## isolated Co adatom on Cu(100) whose top layer contains Ni at a fraction of 1/4
DFT-PBEsol results
remark: not checked against measurements; the added element's arrangement is assumed
hopping diffusion barrier in the easiest direction: 1.032 eV
barrier for exchange with a surface atom: 0.868 eV

## isolated Ru adatom on the bare TaC(100) surface
rev-vdW-DF2 results
remark: the same calculation in r2SCAN+rVV10 missed its lab check on barriers
hopping diffusion barrier in the easiest direction: 0.191 eV

## single Pt adatom on 0.25 ML O/Pt(111)
DFT-PBEsol results
remark: not checked against measurements; the adatom is metastable, as it's lower once it enters or rearranges the surface; the added element's arrangement is assumed
hopping diffusion barrier in the easiest direction: 0.719 eV

## single Ti adatom on TiN(111) with 1 ML of O occupying the sites of the next N layer
rev-vdW-DF2 results
remark: the same calculation in r2SCAN+rVV10 missed its lab check on barriers; an idealized termination
hopping diffusion barrier in the easiest direction: 1.376 eV

## isolated Ru adatom on Au(111)
DFT-PBEsol results
remark: the same calculation in r2SCAN+rVV10 missed its lab check on barriers
hopping diffusion barrier in the easiest direction: 0.099 eV

## a single Rh adatom on Rh(111) with a quarter monolayer of I
DFT-PBEsol results
remark: not checked against measurements; the added element's arrangement is assumed
hopping diffusion barrier in the easiest direction: 0.218 eV

## a single Mo adatom on Co(0001) with Pd in a quarter of its top layer
r²SCAN+rVV10 results
remark: not checked against measurements; functionals disagree on its spin; the added element's arrangement is assumed
hopping diffusion barrier in the easiest direction: 0.558 eV
barrier for exchange with a surface atom: 1.246 eV

## Mo(211) with a single Mo adatom
r²SCAN+rVV10 results
remark: this method missed its lab check on barriers; the slab's magnetism may be an artefact
hopping diffusion barrier in the easiest direction: 0.624 eV
barrier for exchange with a surface atom: 1.249 eV

## single W atom adsorbed on Ta(110) at a biaxial strain of −1.5%
DFT-PBEsol results
remark: not checked against measurements
hopping diffusion barrier in the easiest direction: 0.736 eV

## single Mo adatom on a single pseudomorphic layer of Al on Ru(0001)
r²SCAN+rVV10 results
remark: not checked against measurements; functionals disagree on its spin; the added element's arrangement is assumed
hopping diffusion barrier in the easiest direction: 0.214 eV

## a single Pd adatom on Si(111), with one H on each top Si atom
HSE06//r²SCAN+rVV10 results
remark: the same calculation in r2SCAN+rVV10 missed its lab check on barriers; it lies within the top layers, so is no ordinary adatom
hopping diffusion barrier in the easiest direction: 0.337 eV

## individual Mo adatom on W(110) at +3% (tensile) in-plane biaxial strain
r²SCAN+rVV10 results
remark: not checked against measurements
hopping diffusion barrier in the easiest direction: 0.852 eV

## isolated Ir adatom on Ir(111) with in-surface Al at a concentration of 1/4 ML
DFT-PBEsol results
remark: not checked against measurements; the added element's arrangement is assumed
hopping diffusion barrier in the easiest direction: 0.366 eV

## lone hydrogen adatom on monolayer MoS2
DFT-PBEsol results
remark: the same calculation in r2SCAN+rVV10 missed its lab check on barriers
hopping diffusion barrier in the easiest direction: 0.225 eV

## isolated Cu adatom on Mg(0001)
RPBE results
remark: the same calculation in r2SCAN+rVV10 missed its lab check on barriers
hopping diffusion barrier in the easiest direction: 0.028 eV

## isolated Au adatom on Ag(111)
RPBE results
remark: the same calculation in r2SCAN+rVV10 missed its lab check on barriers
hopping diffusion barrier in the easiest direction: 0.078 eV

## lone gold adatom on otherwise adsorbate-free β-Mo2N(001)
r²SCAN+rVV10 results
remark: this method missed its lab check on barriers; the slab's magnetism may be an artefact
hopping diffusion barrier in the easiest direction: 0.901 eV
hopping diffusion barrier in the second easiest direction: 0.973 eV

## isolated Ti adatom on the bare GaN(10-10) surface
rev-vdW-DF2 results
remark: the same calculation in r2SCAN+rVV10 missed its lab check on barriers; the adatom is metastable, as it's lower once it enters or rearranges the surface; assumes that the spin changes freely along the path
hopping diffusion barrier in the easiest direction: 1.007 eV
hopping diffusion barrier in the second easiest direction: 3.265 eV

## a single Al adatom on Al(111) with Zn in a quarter of its top layer
r²SCAN+rVV10 results
remark: not checked against measurements; the added element's arrangement is assumed
hopping diffusion barrier in the easiest direction: 0.131 eV

## lone iridium adatom on otherwise adsorbate-free β-Si3N4(0001)
HSE06//r²SCAN+rVV10 results
remark: the same calculation in r2SCAN+rVV10 missed its lab check on barriers; the surface is metastable, as it has a lower form
hopping diffusion barrier in the easiest direction: 2.516 eV

## lone Rh adatom on otherwise adsorbate-free α-Al2O3(0001)
r²SCAN+rVV10 results
remark: this method missed its lab check on barriers
hopping diffusion barrier in the easiest direction: 0.450 eV

## a single C adatom on bare TiC(100)
RPBE results
remark: the same calculation in r2SCAN+rVV10 missed its lab check on barriers
hopping diffusion barrier in the easiest direction: 1.247 eV